Simulation summary

crystal & space group & case & theory & remark & result \\
\hline
a-Si$_{3}$N$_{4}$ with 4.3 NH$_{2}$ sites and 4.3 NH sites per nm² of surface & - & N atom (in C6H18HfN3; bonded to 2 C and Hf; N-C 1.45 Å, N-Hf 2.02 Å) of the adsorbed product of the step N-H* + Hf(NMe2)4 → N-Hf(NMe2)3* + HNMe2, coverage 0.86 per nm² & PBEsol ΔSCF on r²SCAN+rVV10 geometries & not checked against measurements; one small patch, and a learned potential made the glass; the surface is metastable, as it has a lower form; the product may have lower forms & N 1s core-electron binding energy shift (ΔCEBE) relative to N coordinated by 2 C and one Hf in the free TDMAH molecule -0.77 eV \\
clean (111) surface of rhodium & - & C atom (in C2H5Zn; bonded to 2 H, C and Zn) of the adsorbed product of the step ZnEt2 → ZnEt* + Et*, coverage 1.01 per nm² & r²SCAN on r²SCAN+rVV10 geometries & the product may have lower forms & ground-state Bader charge of C -0.24 e; Bader charge of C with the core hole (hole charge included) -1.12 e; number of electrons gained by the adsorbate on core-hole formation from Bader analysis, which overestimates the charge transfer 0.67 \\
neutral Sc atom interacting with a neutral La atom in vacuum & - & lowest electronic state found & scalar-relativistic r²SCAN & - & energy of the next electron configuration found above the lowest at 0.3 Å separation 0.67 eV; energy of the next electron configuration found above the lowest at 0.45 Å separation 0.66 eV; energy of the next electron configuration found above the lowest at 0.5 Å separation 0.14 eV; energy of the next electron configuration found above the lowest at 0.6 Å separation 0.25 eV; energy of the next electron configuration found above the lowest at 1 Å separation 0.23 eV; energy of the next electron configuration found above the lowest at 1.2 Å separation 0.19 eV \\
intermediate species in the formation of MoH(BH$_{2}$O)Cl$_{4}$ from MoOCl$_{4}$ and BH$_{3}$ by gas-phase addition & - & singlet, with both the old and the new bonds & ωB97M-V//ωB97X-D3(BJ) & not checked against measurements & enthalpy relative to the separated reactants at 298 K -27.6 kJ mol⁻¹ \\
bare Mo(110) & - & tetrakis(dimethylamido)hafnium adsorbed on a full inhibitor layer of butylphosphonic acid (bound by BuPO3H2 → PC4H10O3* + ½ H2; 5.9 per nm²), less one molecule per cell,, 1.54 nm² cell, gas at 10 Pa & transition-state theory on rev-vdW-DF2//r²SCAN+rVV10 & not checked against measurements; the reference layer relaxed to a lower form; with estimated vibrations & log10(equilibrium coverage) of the molecularly adsorbed species at 250 °C, as a fraction of sites and with reactions neglected -11.4 \\
hydroxylated α-Al2O3(0001), with 15.3 bridging OH per nm² & - & band of the bend of OH bonded to two Al (the highest in wavenumber of 3 such; 4 modes per cell) at the reacting site after the step O-H* + MoF6 → O-MoF5* + HF, 1.4 nm² cell & r²SCAN+rVV10 & not checked against measurements; the product may have lower forms & absolute IR intensity A per cell (E-field perpendicular to the surface) 35 km/mol \\
Ru at the Σ9 (111)/(-1-15)[1-10] asymmetric tilt grain boundary in fcc Cu & - & one solute atom per 1.00 nm² & RPBE & the same calculation in r2SCAN missed its lab check & lowest segregation energy, referenced to a substitutional site in bulk Cu (negative values favour segregation) -0.07 eV \\
Cl on O's site in amorphous In-Zn oxide (In:Zn = 1:1) & - & at an O site originally bonded to Zn at 1.97 Å, In at 2.17 Å, In at 2.17 Å, In at 2.22 Å, Fermi level at the conduction band minimum, against ½Cl2 and ½O2 & r2SCAN meta-GGA & a learned potential made the glass; not checked against measurements; one site in one model & formation energy of the defect in the +1 charge state 1.09 eV \\
HF-assisted Si-O hydrolysis step in aqueous etching of SiO$_{2}$ (modeled by the Si(OH)$_{2}$F-OSi(OH)$_{3}$ cluster) & - & 3 further explicit waters, etchant at 1 mol/L, associative path & ωB97M-V/SMD//B3LYP-D4 & this method missed its lab check & ΔE‡_elec(gas) contribution to ΔG‡ (25 °C) 56.2 kJ mol⁻¹; ΔΔG‡_solv (continuum model, 25 °C) -44.0 kJ mol⁻¹; ΔZPE‡ at 25 °C 5.4 kJ mol⁻¹; thermal enthalpy correction to ΔG‡ (excluding ZPE) at 25 °C -5.0 kJ mol⁻¹; −TΔS‡ at 25 °C 66.0 kJ mol⁻¹ \\
pyridine adsorbed on fluorinated bixbyite Y2O3(111), with 3.1 bridging F per nm² & - & coverage 0.52 per nm², intact & ωB97M-V//r²SCAN+rVV10 & not checked against measurements & E$_{ad}$ (negative values indicate attraction to the surface) -1.42 eV \\
amorphous ternary oxide containing indium and zinc in a mole ratio of 1 to 3 & - & O atom (bonded to 4 Zn; 3.37 Å from the defect) at interstitial H (charge +1; as a hydroxyl; nearest metals Zn at 2.5 Å, Zn at 2.5 Å, Zn at 2.6 Å, Zn at 2.6 Å and Zn at 2.6 Å) & r2SCAN meta-GGA & not checked against measurements; a learned potential made the glass; includes a lasting rearrangement of the glass; without the cell's charged background, about 0.2 eV higher per unit of positive charge; with the core hole its sign may differ & initial-state ΔBE(O 1s) vs. the O mean in the defect-free film -0.12 eV; ΔE$_{B}$(O 1s, initial state) with respect to the same site in the defect-free cell 0.18 eV \\
gaseous SnF4(NCMe) & - & name: (acetonitrile)tetrafluorotin & ωB97X-D3(BJ) & - & zero-point energy E$_{ZP}$ 1.516 eV \\
amorphous mixed oxide of indium, gallium and zinc in the atomic proportions 1:1:2 & - & O atom (bonded to 3 In and 1 Zn; 3.22 Å from the defect) at interstitial H (charge -1; as a hydroxyl; nearest metals Zn at 2.4 Å, Zn at 2.5 Å, In at 2.7 Å, Zn at 2.8 Å and Zn at 3.3 Å) & r2SCAN meta-GGA & not checked against measurements; a learned potential made the glass; metals trap two of the electrons, and in HSE06 such forms are almost never as stable as charge +1; includes a lasting rearrangement of the glass; without the cell's charged background, about 0.2 eV higher per unit of positive charge; with the core hole its sign may differ & initial-state ΔBE(O 1s) vs. the O mean in the defect-free film 0.36 eV; ΔE$_{B}$(O 1s, initial state) with respect to the same site in the defect-free cell 0.15 eV \\
OH-terminated amorphous SiO$_{2}$ (4.1 OH nm⁻²) & - & etch step (*O)3Si(OH) + H2O(g) → (*O)2Si(OH)2 + *OH (H2O breaking the Si-O back bond, with a neighbouring group of the surface as the proton's relay), at the Si that starts bonded to O at 1.59, O at 1.62, O at 1.64 and O at 1.65 Å, whose 1.65 Å bond breaks, 1.45 nm² cell & r²SCAN+rVV10 & one patch of a glass that a learned potential made; one site of one small amorphous model; the surface is metastable, as it has a lower form & position of the slab's highest filled level prior to reaction, with the vacuum level set to zero -8.14 eV; slab conduction band minimum (CBM) including surface states, relative to vacuum, before reaction -1.94 eV; outward dipole moment of the cell at the TS relative to the unreacted surface -0.05 e Å \\
gas-phase dissociation Rh(hfac)(C2H4)2 → Rh(C2H4)2 + hfac & - & hfac: hexafluoroacetylacetonato & PBE0-D3(BJ)//ωB97X-D3(BJ) & not checked against measurements & bond dissociation energy at 0 K 4.01 eV \\
vacant N site near the interface of Si$_{3}$N$_{4}$ on both polar faces of Al$_{0.25}$Ga$_{0.75}$N & - & 0.8 Å into the Al0.25Ga0.75N from interface 2, the N face, (000-1), of Al0.25Ga0.75N against Si3N4, at a site bonded to 3 Ga + 1 Si, Fermi level at the VBM of Al0.25Ga0.75N, against N2 molecules & HISS & one site in one model; not checked against measurements & formation energy, charge state +3 -0.66 eV; formation energy, charge state +2 0.73 eV; formation energy, charge state +1 1.62 eV; formation energy, charge state 0 4.93 eV; formation energy, charge state -1 8.39 eV; formation energy, charge state -2 13.01 eV \\
As1 Ga1 & F-43m & ordered alloy with Mg substituting for 1 of 8 Ga atoms, neutral Ga7MgAs8 cell of symmetry F-43m, in tension along [111], other stresses relaxed & r2SCAN meta-GGA & - & strain energy at 14.4% tensile strain 131.5 meV per atom; strain energy at 15% tensile strain 141.3 meV per atom; strain energy at 15.6% tensile strain 150.9 meV per atom; strain energy at 16.2% tensile strain 160.2 meV per atom; strain energy at 17.5% tensile strain 175.1 meV per atom \\
low-density a-InGaZnO$_{4}$ (ρ = 5.53 g/cm³) & - & Zn atom (bonded to 4 O; 3.10 Å from the defect) at interstitial H (charge +1; as a hydroxyl; nearest metals In at 2.6 Å, In at 2.6 Å, Ga at 2.8 Å, Zn at 3.1 Å and In at 3.1 Å) & r2SCAN meta-GGA & not checked against measurements; a learned potential made the glass; includes a lasting rearrangement of the glass; without the cell's charged background, about 0.2 eV higher per unit of positive charge; with the core hole its sign may differ & initial-state ΔBE(Zn 1s) vs. the Zn mean in the defect-free film 0.30 eV; ΔE$_{B}$(Zn 1s, initial state) with respect to the same site in the defect-free cell 0.03 eV \\
e + Al(SiH$_{3}$)Cl$_{2}$ → Cl + Al(SiH$_{3}$)Cl+ + 2e (dissociative ionization, gas phase) & - & - & B2GP-PLYP-D3(BJ)//ωB97X-D3(BJ) & not checked against measurements & 0 K thermochemical limit for the reaction 11.67 eV \\
wurtzite ZnO & P63mc & Se on O's site, charge +1, spin 1/2, about C1 symmetry, nucleus: O with 4 Zn at 1.93 to 2.02 Å, 3.21 Å from the atom with the most spin & r²SCAN on HSE06 geometries & in a test radical the isotropic part was over 25% off the all-electron value & isotropic ¹⁷O hyperfine constant A$_{iso}$ -15.0 MHz; ¹⁷O dipolar hyperfine coupling T (A∥ = a$_{iso}$ + 2T) -13.1 MHz \\
a-In$_{2}$O$_{3}$ & - & reaction In-O + HF → In-F + H-O of one molecule with one In-O bond, at one 2.08 Å bond picked for a low transition state, with the attacked In bonded to 5 O, and the leaving O to 3 In at angles of 118° and 119° to the bond, before the molecule comes & r²SCAN+rVV10 & a learned potential made the glass & attacked-In Bader charge 1.93 e; Bader charge on the leaving O atom -1.27 e \\
Si on C's site near the interface of SiO2 on 4H-SiC(1-100) & - & 0.2 Å into the amorphous SiO2 from interface 1, at a site bonded to 1 O + 3 Si & HISS & one site in one model; shallow levels aren't counted; includes a wider rearrangement of the stack & lowest-formation-energy charge state with the Fermi level at the valence band edge of 4H-SiC 2 e; stable charge state for E$_{F}$ at the 4H-SiC conduction band minimum 0.00 e \\
OSG network (SiCOH) of composition Si$_{30}$C$_{10}$O$_{55}$H$_{30}$ with a third as many CH3 groups as silicon atoms & - & one N2 molecule, at one cell's bottleneck, centred 0.53 Å from the nearest atom of the undisturbed glass, closest contact N to H 2.46 Å & rev-vdW-DF2 on r²SCAN+rVV10 geometries & not checked against measurements; the glass is a bond-switching model & permeation activation energy E$_{P}$ (maximum along the most favorable pathway through the glass, measured from the free gas) 0.60 eV; percolation barrier for diffusion through the glass, measured from the deepest site 0.86 eV \\
α-GaN & - & hydrogen interstitial adjacent to oxygen incorporated on the nitrogen sublattice ($\mathrm{H_{i}}$–$\mathrm{O_{N}}$), charge 0, atom: Ga with 1 O at 1.92 Å and 3 N at 1.92 to 1.94 Å, 1.9 Å from the defect & PBEsol ΔSCF on r²SCAN geometries & such values missed their lab check, which had only other elements & binding-energy shift of the Ga 2p photoemission peak from its position in the defect-free material 0.30 eV \\
Te-substituted GaAs (F-43m, 3.7% Te occupancy on the As site, 8.1×10²⁰ cm⁻³) & - & periodic array of neutral dopants, at the undoped r2SCAN lattice, no spin-orbit coupling & LAK on r²SCAN geometries & not checked against measurements & host-core-aligned shift of the valence band maximum (VBM) with doping -0.058 eV; unfolded spectral weight of the valence band maximum 99 %; fraction of the valence band edge state on tellurium 3.2 %; conduction-band shift ΔE$_{c}$ relative to the undoped crystal, aligned at the host cores -0.035 eV; Bloch character retained by the conduction band edge 97 %; CBM weight on Te 0.9 % \\
CoCp(CO)2 adsorbed on Si0.5Ge0.5(100)-(2×1), with one H on each dimer atom & - & coverage 0.82 per nm², intact & r²SCAN+rVV10 in VASP & not checked against measurements; one random arrangement of the alloy & E$_{ad}$ (negative values indicate attraction to the surface) -0.45 eV \\
amorphous mixed oxide of indium, gallium and zinc in the atomic proportions 2:2:1 & - & In atom (bonded to 5 O; 3.17 Å from the defect) at interstitial H (charge -1; as H on metal; nearest metals In at 1.7 Å, In at 3.1 Å, In at 3.2 Å, Ga at 3.4 Å and Ga at 3.5 Å) & HSE06 on r²SCAN geometries & such values missed their lab check, which had only other elements; a learned potential made the glass; usually not the lowest form at this charge; includes a lasting rearrangement of the glass & ¹¹⁵In nuclear quadrupole coupling constant (C_Q) -244 MHz \\
zircon-type HfSiO$_{4}$ & - & arsenic incorporated on the hafnium sublattice ($\mathrm{As_{Hf}}$) & HSE06 hybrid DFT & - & closest arsenic–oxygen distance, charge state +1 1.85 Å; As displacement from the ideal lattice site, charge state +1 0.40 Å; closest arsenic–oxygen distance, charge state 0 1.95 Å; As displacement from the ideal lattice site, charge state 0 0.34 Å; closest arsenic–oxygen distance, charge state -1 2.12 Å; As displacement from the ideal lattice site, charge state -1 0.03 Å \\
Ag1 Y1 & Pm-3m & r2SCAN structure & r²SCAN + SOC + Boltzmann transport with a constant mean free path & the same calculation in r2SCAN missed its lab check & 1/(e·abs(mean R$_{H}$)) at 295 K 5.49 ×10²² cm⁻³; Hall-effect mobility at 295 K per nm of carrier mean free path 0.900 cm²/Vs \\
monoclinic HfO2 & P21/c & interstitial Mo, net spin 1 μB at charge +3 and 2 μB at charge +2, in a metastable form at charge +2 & HSE06 hybrid DFT & a lower electronic state was found; such barriers missed their lab check, and real ones can be far lower & classical electron capture barrier at charge +3 from the configuration coordinate diagram 0.70 eV; Marcus barrier for electron capture in charge state +3 0.21 eV \\
tetragonal (P42/nmc) ZrO2 with Sr on 3.12% of the cation sites and compensating vacancies on 1.56% of the O sites & - & clamped to the polar phase's (001) plane at 0% biaxial strain, in its own lowest orientation, one quasi-random Zr31SrO63 cell & r2SCAN meta-GGA & the same calculation in r2SCAN+rVV10 missed its lab check; the tetragonal cell has distorted in this method & total energy relative to the ferroelectric orthorhombic (Pca2_1) film 24.4 meV per formula unit \\
gaseous La(SH) & - & name: (sulfanyl)lanthanum & CCSD(T)//ωB97X-D3(BJ) & not checked against measurements & adiabatic IP 5.74 eV; vertical electron affinity (VEA) 0.93 eV; adiabatic electron affinity E$_{ea}$ 0.97 eV; vertical electron detachment energy of the anion 1.04 eV \\